Formula  Symmetry  Case  Method  Remark  Result
Cd2STe  P3m1  -  PET-OMat-S+D3(BJ) (machine-learned potential)  -  bulk modulus B 47 GPa
InSc2N3  P-3m1  -  HSE06  -  computed max. energy gap near E_F 1.547 eV; computed E_LUMO − E_HOMO 1.547 eV
ordered Sc0.875In0.125N  C2/m  hafnium substituting for scandium (site 4 of 4), 1/21 substitution  vdW-DF-cx  doubtful: it includes the strain energy of another functional's geometry  ΔE_sub -0.20 eV
CoRuSi2  P4/mmm  -  PBE  without LO-TO splitting  highest-frequency Γ mode without LO–TO splitting 448 cm⁻¹